DFT results

Ca4AsSe2Cl in I4/mmm | GGA-PBEsol (remark: without LO-TO splitting) | highest Γ-point phonon frequency: 218 1/cm